DFT results

When Sr2LuInTe4 [Imma] (C2/m order with 62% unlike pairs) is calculated with PBEsol, the volume is 32.9 Å³/atom.
We ran HSE06 on Gd4PtHg2Ga [Pmmm] (-2.25% uniaxial strain along [010]) and found that its calculated band gap is 0.00 eV.
We ran HSE06+D3(BJ) on C6H6N4O2 [P-1] (under biaxial strain of -2% in the (100) plane) (remark: doubtful) and found that its mean electron effective mass is 3.02 m_e.
When S7Se3SnZr4 [P3m1] is calculated with rev-vdW-DF2, the volume is 23.4 Å³/atom.